First-principles data

r²SCAN gives phosphorus at the selenium position (5-fold site) in RbKFe$_{2}$Se$_{4}$ (C2, monoclinic) (sublattice concentration 1/16) a calculated largest energy gap near the Fermi level of 0.561 eV and a calculated energy gap between occupied and unoccupied states of 0.225 eV. r2SCAN+rVV10 predicts that TiP$_{2}$O$_{6}$F$_{2}$ (P-3, trigonal) has a calculated largest energy gap near the Fermi level of 3.648 eV and a calculated energy gap between occupied and unoccupied states of 3.648 eV. HSE06 gives Br substituting for Te in CuInSTe (Cc) (1 in 8) a calculated largest energy gap near the Fermi level of 0.757 eV and a calculated energy gap between occupied and unoccupied states of 0.000 eV. HSE06 gives Ni substituting for Rh in LiZrRhSn (F-43m) (1 in 8) a calculated largest energy gap near the Fermi level of 1.299 eV, a calculated energy gap between occupied and unoccupied states of 0.000 eV, a total spin moment m$_{s}$ of the cell of 1 μB and a maximum atom-resolved spin moment of 0.179 μB.